Relaxed structures from a DFT study of NH2 adsorbed on Al/Co-terminated CoAl(110) precovered with 6.6 AlCl per nm²

They can include metastable forms and reference structures, such as a clean host or a free molecule. Learned potentials proposed many of the starting structures, and made any amorphous part.

A slab (Al38Cl6Co32H2N), relaxed in rev-vdW-DF2 with the first 32 atoms held:
79
Lattice="9.8332 0 0 -3.2777 9.2708 0 0 0 22.5" pbc="T T F"
Al 0 0 6
Co 2.458 0 6
Al 4.917 0 6
Co 7.375 0 6
Co -0.819 2.318 6
Al 1.639 2.318 6
Co 4.097 2.318 6
Al 6.555 2.318 6
Al -1.639 4.635 6
Co 0.819 4.635 6
Al 3.278 4.635 6
Co 5.736 4.635 6
Co -2.458 6.953 6
Al 0 6.953 6
Co 2.458 6.953 6
Al 4.917 6.953 6
Co 0.819 1.159 8.007
Al 3.278 1.159 8.007
Co 5.736 1.159 8.007
Al 8.194 1.159 8.007
Al 0 3.477 8.007
Co 2.458 3.477 8.007
Al 4.917 3.477 8.007
Co 7.375 3.477 8.007
Co -0.819 5.794 8.007
Al 1.639 5.794 8.007
Co 4.097 5.794 8.007
Al 6.555 5.794 8.007
Al -1.639 8.112 8.007
Co 0.819 8.112 8.007
Al 3.278 8.112 8.007
Co 5.736 8.112 8.007
Al 0.004 0.009 10.04
Co 2.467 0.03 10.029
Al 4.927 0.017 10.029
Al 1.644 2.31 10.04
Al 6.541 2.296 10.024
Co 9.021 2.293 10.007
Al -1.637 4.632 9.979
Co 0.823 4.626 9.98
Al 3.286 4.631 10.024
Co 5.721 4.64 9.991
Al -0.005 6.94 9.968
Co 2.484 6.947 9.992
Co -2.458 6.958 9.984
Al 4.913 6.959 10.029
Co 4.113 9.268 10.045
Co 4.064 2.321 10.063
Al -0.017 3.491 11.931
Co 7.398 3.504 11.935
Al 1.62 5.787 11.922
Al 6.587 5.785 11.931
Co 0.8 8.021 11.9
Al -1.609 8.094 11.938
Co 5.759 1.085 12.04
Al 4.983 3.483 12.025
Al 8.158 1.198 12.12
Co 2.436 3.507 12.104
Co -0.825 5.778 12.062
Co 4.11 5.797 12.148
Al 3.25 8.099 12.08
Co 5.781 8.088 12.109
Co 0.831 1.165 12.173
Al 3.315 1.119 12.262
N 4.634 1.18 13.694
Al 8.084 4.491 13.894
Al 0.057 7.023 13.877
Al 1.434 2.496 14.033
Al 3.081 4.782 14.012
Al 5.122 6.821 14.021
Al -3.08 9.132 14.027
H 4.783 0.341 14.259
H 4.784 1.989 14.305
Cl -0.403 3.371 15.437
Cl 6.555 5.389 15.431
Cl 1.615 6.246 15.415
Cl -1.256 8.228 15.414
Cl 5.173 8.507 15.692
Cl 2.951 3.188 15.76

A slab (Al38Cl6Co32H2N), relaxed in rev-vdW-DF2 with the first 32 atoms held:
79
Lattice="9.8332 0 0 -3.2777 9.2708 0 0 0 22.5" pbc="T T F"
Al 0 0 6
Co 2.458 0 6
Al 4.917 0 6
Co 7.375 0 6
Co -0.819 2.318 6
Al 1.639 2.318 6
Co 4.097 2.318 6
Al 6.555 2.318 6
Al -1.639 4.635 6
Co 0.819 4.635 6
Al 3.278 4.635 6
Co 5.736 4.635 6
Co -2.458 6.953 6
Al 0 6.953 6
Co 2.458 6.953 6
Al 4.917 6.953 6
Co 0.819 1.159 8.007
Al 3.278 1.159 8.007
Co 5.736 1.159 8.007
Al 8.194 1.159 8.007
Al 0 3.477 8.007
Co 2.458 3.477 8.007
Al 4.917 3.477 8.007
Co 7.375 3.477 8.007
Co -0.819 5.794 8.007
Al 1.639 5.794 8.007
Co 4.097 5.794 8.007
Al 6.555 5.794 8.007
Al -1.639 8.112 8.007
Co 0.819 8.112 8.007
Al 3.278 8.112 8.007
Co 5.736 8.112 8.007
Co 7.369 0.005 10.042
Al 1.638 2.322 9.975
Co 4.107 2.329 9.997
Al 6.563 2.317 10.022
Co 9 2.311 9.988
Al 3.266 4.629 9.975
Co 5.756 4.645 10.039
Al 8.185 4.639 10.024
Co 0.807 4.651 10.001
Al -0.015 6.961 10.031
Co 2.434 6.971 10.011
Al 4.928 6.965 10.027
Al 6.543 9.25 10.024
Co -0.807 9.26 9.99
Al 1.644 9.268 10.021
Co 7.383 6.92 10.066
Co 0.858 1.202 11.942
Al 3.261 1.191 11.924
Al 0.014 3.452 11.919
Co 4.016 5.753 11.899
Al 4.916 3.494 12.002
Al 1.605 5.803 11.979
Al -1.678 8.194 12.003
Al 8.278 1.125 12.079
Co 5.711 1.185 12.085
Co 7.407 3.449 12.079
Co 2.445 3.486 12.055
Co -0.846 5.78 12.137
Al 3.276 8.082 12.084
Co 5.657 8.091 12.052
Co 0.816 8.145 12.162
Al 6.488 5.796 12.272
N 6.114 7.051 13.717
Al 3.291 4.761 13.832
Al 1.566 2.204 13.894
Al 4.746 0.183 14.011
Al 6.567 2.301 13.965
Al -1.453 4.431 14.006
Al -0.055 6.964 13.965
H 5.281 6.915 14.295
H 6.833 7.467 14.319
Cl 3.061 1.255 15.425
Cl 0.141 3.218 15.422
Cl 6.361 0.554 15.639
Cl 6.759 3.966 15.646
Cl 3.253 5.254 15.901
Cl -0.471 6.912 16.073

A slab (Al38Cl6Co32H2N), relaxed in rev-vdW-DF2 with the first 32 atoms held:
79
Lattice="9.8332 0 0 -3.2777 9.2708 0 0 0 22.5" pbc="T T F"
Al 0 0 6
Co 2.458 0 6
Al 4.917 0 6
Co 7.375 0 6
Co -0.819 2.318 6
Al 1.639 2.318 6
Co 4.097 2.318 6
Al 6.555 2.318 6
Al -1.639 4.635 6
Co 0.819 4.635 6
Al 3.278 4.635 6
Co 5.736 4.635 6
Co -2.458 6.953 6
Al 0 6.953 6
Co 2.458 6.953 6
Al 4.917 6.953 6
Co 0.819 1.159 8.007
Al 3.278 1.159 8.007
Co 5.736 1.159 8.007
Al 8.194 1.159 8.007
Al 0 3.477 8.007
Co 2.458 3.477 8.007
Al 4.917 3.477 8.007
Co 7.375 3.477 8.007
Co -0.819 5.794 8.007
Al 1.639 5.794 8.007
Co 4.097 5.794 8.007
Al 6.555 5.794 8.007
Al -1.639 8.112 8.007
Co 0.819 8.112 8.007
Al 3.278 8.112 8.007
Co 5.736 8.112 8.007
Al 0.006 0.011 10.031
Co 2.463 0.024 10.022
Al 4.923 0.017 10.028
Co 7.388 0.007 10.045
Co -0.802 2.297 10.029
Al 1.652 2.307 10.048
Al 6.544 2.301 10.022
Al -1.635 4.627 9.99
Co 0.826 4.608 10.002
Al 3.286 4.629 10.009
Co 5.727 4.651 9.996
Al -0.007 6.933 9.964
Co 7.371 6.948 9.997
Co 2.473 6.952 9.974
Al 4.912 6.968 10.011
Co 4.071 2.323 10.064
Co 7.398 3.496 11.942
Al 1.629 5.797 11.91
Co 0.784 8.01 11.904
Al -1.608 8.087 11.931
Co 5.756 1.106 12.048
Al 0.017 3.462 11.998
Al 4.991 3.507 12.02
Al 6.564 5.788 11.991
Al 3.212 8.114 12.049
Al 8.158 1.195 12.125
Co 2.499 3.507 12.141
Co -0.822 5.758 12.061
Co 4.08 5.841 12.052
Co 5.774 8.099 12.083
Co 0.839 1.145 12.184
Al 3.345 1.082 12.21
N 4.601 1.219 13.715
Al 8.112 4.454 13.864
Al 0.05 6.998 13.878
Al 1.701 2.336 14.001
Al 3.131 4.839 13.98
Al 4.928 6.965 13.952
Al -3.089 9.095 14.015
H 4.771 0.389 14.289
H 4.763 2.041 14.307
Cl 1.546 6.078 15.4
Cl -1.378 8.039 15.414
Cl 4.752 5.224 15.609
Cl 5.132 8.65 15.649
Cl 8.242 4.161 15.96
Cl 1.912 2.392 16.131
